1. monoclinic MgCd2O3 (C2/m, No. 12): r2SCAN calculated Eg 1.0 eV
2. monoclinic Sm2OS2 (P21/c, No. 14): G0W0@r2SCAN (remark: 4f levels left out) min. Eg^dir (G0W0, r2SCAN start) 4.08 eV, direct QP gap minus fundamental QP gap (G_0W_0 from r2SCAN) 0.13 eV
3. 2H-MoTe2 (P63/mmc): the study of doping limits (r2SCAN+rVV10, against HSE06's band edges) p-type pinning level E_pin − E_VBM -1.19 eV, n-type pinning energy below the CBM -0.85 eV
4. orthorhombic HfGe2 (Amm2, No. 38): r2SCAN shear elastic modulus 70 GPa, elastic modulus 177 GPa